Simulation summary

| Compound | Space group | Case | Method | Remark | Result |
|---|---|---|---|---|---|
| a-InGaO (In:Ga = 3:1) | - | O atom (bonded to 4 In; 3.27 Å from the defect) at an O vacancy holding two H (charge 0; as two H on metals; the missing O was bonded to 3 In; nearest metals In at 1.9 Å, In at 2.1 Å, In at 2.1 Å, In at 3.7 Å and In at 3.7 Å) | r2SCAN | not checked against measurements; a learned potential made the glass; with the core hole its sign may differ | initial-state ΔBE(O 1s) vs. the O mean in the defect-free film 0.08 eV; defect-induced initial-state shift in the O 1s binding energy of the same atom -0.06 eV |
| H<sub>2</sub>O* + Br* → HBr* + OH* over Mo(110) at an Br precoverage of 6.2 per nm² | - | 1.12 nm² cell | RPBE//rev-vdW-DF2 | the barrier may be too high, as the path starts above the reactants' lowest state; the saddle is mainly another motion than the bond's breaking | activation energy relative to the separately adsorbed reactants 1.66 eV; reverse barrier referenced to the products adsorbed separately 0.53 eV; ΔE<sub>TS</sub> relative to the clean surface (gas-phase reference for both) 0.80 eV |
| ligand redistribution BBr<sub>3</sub>(g) + Al(CH<sub>3</sub>)<sub>3</sub>(g) → BBr<sub>2</sub>CH<sub>3</sub>(g) + Al(CH<sub>3</sub>)<sub>2</sub>Br(g) | - | - | transition-state theory with Eckart tunneling on r2SCAN-D4//ωB97X-D3(BJ) | not checked against measurements; overstated, as the saddle lies below the reactants | decadic logarithm of the reaction rate constant in cm³ per molecule per second at 100 °C in the high-pressure limit -15.4; decadic logarithm of the reaction rate constant in cm³ per molecule per second at 200 °C in the high-pressure limit -15.3; decadic logarithm of the reaction rate constant in cm³ per molecule per second at 300 °C in the high-pressure limit -15.1; decadic logarithm of the reaction rate constant in cm³ per molecule per second at 400 °C in the high-pressure limit -15.0 |
| cubic tungsten (W) | Im-3m, #229 | free-standing wire, 1.19 nm across and running along [111],, 19 atoms per repeat, 300 K, current along the wire | r2SCAN | not checked against measurements | ballistic conductance 17.2 G₀; area-normalized ballistic conductance 1.21 ×10¹⁵ S/m²; conductance per unit cross section relative to bulk in the ballistic limit 1.45; conductivity ratio σ/σ<sub>bulk</sub> assuming equal, constant relaxation times 0.892 |
| reaction IrCp(CO)2(g) + 29/4 O2(g) → Ir(s) + 7 CO2(g) + 5/2 H2O(g) | - | - | optB88-vdW//rev-vdW-DF2 | this method missed its lab check, putting depositions too far uphill | electronic contribution to the reaction energy -31.60 eV; thermodynamic driving force as ΔG of reaction at 200 °C, each gas at 1 bar -31.84 eV; thermodynamic driving force as ΔG of reaction at 300 °C, each gas at 1 bar -31.93 eV; thermodynamic driving force as ΔG of reaction at 400 °C, each gas at 1 bar -32.04 eV |
| Nb at the coincidence interface of Mo(110) with Ti-terminated TiN(111) | - | one solute atom per 0.98 nm², matched at 14:13 surface cells, rotated by 0.8°, TiN strained by 0.2% and -2.7% | RPBE | the same calculation in r2SCAN missed its lab check; an idealized interface, with no sites tried inside the TiN | solute-induced change in the work of separation per solute atom in the Rice-Wang model, solute on the TiN side after fracture (negative = embrittling) 1.69 eV |
| electron-impact ion-pair formation from gas-phase VO(OH)<sub>2</sub> giving V(OH)<sub>2</sub>⁺ and O⁻ | - | - | CCSD(T)//ωB97X-D3(BJ) | not checked against measurements; some of this molecule's thresholds have a large triples correction | thermochemical reaction threshold ΔE(0 K) 12.53 eV |
| cubic cobalt disilicide (CoSi<sub>2</sub>) | Fm-3m, #225 | self-supporting film (orientation (111), thickness 0.61 nm), 6 atomic layers, both faces Si-terminated and cut 0.77 Å above the next Co layer, with 8.2 O atoms/nm² adsorbed in an ordered layer on the top face | r2SCAN | - | relaxed interlayer distance between layers 1 and 2 from the top 0.774 Å; relaxed interlayer distance between layers 2 and 3 from the top 0.867 Å; relaxed interlayer distance between layers 3 and 4 from the top 1.426 Å |
| 4H-silicon carbide | - | F substituting for C, 4H polytype, charge 0, spin 1/2, on the quasi-cubic site of C, about Cs symmetry, nucleus: C with 4 Si at 1.87 to 1.89 Å, 4.4 Å from the atom with the most spin, mean of 2 alike | PBEsol on HSE06 geometries | - | isotropic ¹³C hyperfine coupling constant 33.0 MHz; b(¹³C) (where A∥ = a + 2b) 1.67 MHz; atomic spin population (Voronoi partitioning) 0.019 electrons |
| ligand redistribution SiH(CH<sub>3</sub>)<sub>3</sub>(g) + Zn(C<sub>2</sub>H<sub>5</sub>)<sub>2</sub>(g) → SiH(CH<sub>2</sub>CH<sub>3</sub>)(CH<sub>3</sub>)<sub>2</sub>(g) + Zn(C<sub>2</sub>H<sub>5</sub>)(CH<sub>3</sub>)(g) | - | - | PBE0-D3(BJ)//ωB97X-D3(BJ) | not checked against measurements | activation enthalpy ΔH‡ at 298 K for the singlet pathway from isolated reactants 177.9 kJ/mol |
| amorphous InGaZnO4 (cooled at 3 K/ps) | - | O atom (bonded to 1 In and 2 Ga at 1.85 to 2.10 Å), defect-free, quenched sample 2 | LAK on r2SCAN geometries | such values missed their lab check; a learned potential made the glass | ¹⁷O C_Q 5.72 MHz |
| a-In–Ga–Zn–O with cation ratio In:Ga:Zn = 1:1:4 | - | O atom (bonded to 1 In, 1 Ga and 1 Zn; 2.60 Å from the defect) at an O vacancy (charge 0; the missing O was bonded to 1 In, 1 Ga and 1 Zn; nearest metals Ga at 1.4 Å, In at 1.8 Å, Zn at 2.5 Å, In at 3.5 Å and In at 3.5 Å) | LAK on r2SCAN geometries | such values missed their lab check; a learned potential made the glass | ¹⁷O C_Q 3.82 MHz |
| fluorinated α-Al2O3(0001), with 15.3 F per nm² | - | reaction Al* + 3 F* + 3 HNMe2(g) → Al vacancy + Al(NMe2)3(g) + 3 HF(g) at a top Al atom (originally bonded to 3 O and 3 F), 1.37 nm² cell | RPBE//r2SCAN+rVV10 | r2SCAN+rVV10 missed its lab check on which materials etch; the last uptake includes an O atom's return to its site | overall reaction energy per removed atom 5.84 eV |
| N vacancy in TiN(001)/m-HfO<sub>2</sub>(010)/TiN(001) | - | 4.2 Å inside the electrode from interface 1, at a site bonded to 6 Ti, 9.4×10¹³ per cm² | HSE06 | one site in one model; not checked against measurements | defect formation energy at the electrode Fermi level, referenced to N<sub>2</sub> molecules 2.42 eV |
| tetragonal niobium trialuminide (Al<sub>3</sub>Nb) | I4/mmm, #139 | jump of one matrix aluminum atom into an adjacent vacant aluminum site, 2.71 Å jump with fractional vector -0.5, 0.5, 0, from the 4d Al site to an equivalent one, D022 structure | LAK + a wind-force scattering model | the same calculation in r2SCAN missed its lab check; the scattering model may not suit this case; may be far off, as the crystal has few carriers; its sign is often wrong in transition metals | electron-wind parameter K = ρZ_wind for I ∥ jump vector, counted negative when the wind drives the atom along the electron flow -143 μΩ-cm |
| amorphous SiO<sub>2</sub> sandwiched between Ru(0001) electrodes with 1.1 additional O atoms/nm² | - | added F atom (bonded to 1 Si at 1.61 Å and 1 Ru at 2.42 Å with an angle of 113°; 2.4 Å into the amorphous SiO2 from the electrode's outer plane) at F on O's site (2.4 Å into the amorphous SiO2 from the electrode's outer plane) in a stack | PBEsol ΔSCF on r2SCAN geometries | atoms' shifts narrowly missed their lab check; one small model of the interface; the oxide's binding energies are probably too high | F 1s binding energy relative to the Fermi level, calibrated to one measured line 686.23 eV |